First-principles data

1. GaIn2N6Sc3 (space group P2/m, #10): PET-MAD-S 1.6 (machine-learned potential) formation energy from the elements -1.1 eV/atom
2. As2BGa (space group R3m, #160), (11-20) surface, 7.5 Å thick layer: PET-OMat-S (machine-learned potential) surface energy per unit area 0.4 J/m2
3. CaO6PbTi2 (space group I-42m, #121): r2SCAN meta-GGA cell parameter a 5.464 Å, lattice parameter c 7.881 Å, mass density 6.198 g/cc, average nearest-neighbor distance 2.079 Å, mean interatomic distance between titanium and its 6 nearest neighbouring atoms 1.965 Å
4. N6Sc5Y (space group C2/m, #12): PET-OMAD-S (machine-learned potential) lowest ω_opt(Γ) (< 0 if imaginary) 164.6 1/cm
5. silver manganese phosphate (space group P-1, #2): DFT (PBE) formation energy from the elements -1.6 eV/atom
6. GaHfZn (space group P-62m, #189): PET-OMat-S (machine-learned potential) volume 17 Å3/atom
7. Ni2RuSi6 (space group Immm, #71), (1 1 0) surface, 9.5 Å thick layer: DFT (PBE) N(E) within ~0.2 eV of EF 0.365 states/eV per atom
8. Al2GaO6Sc (space group R3, #146): DFT (PBE) formation energy from the elements -2.8 eV/atom
9. iron trichloride, 2D slab: DFT (PBE) (remark: not the ground state) total magnetic moment per atom 1.2 μ_B/atom
10. AsGaInP (space group Pmc21, #26): HSE06@PBE computed bandgap energy 1.0 eV
11. CoNiSi2 (space group Pmc21, #26), (0 1 0) surface, 23.0 Å thick layer: r2SCAN meta-GGA surface energy per unit area 3.3 J/m2
12. Cs2Ga2Br3Cl3 (space group Fmm2), (110) surface, 7.5 Å film: r2SCAN meta-GGA CBM depth below vacuum 2.9 eV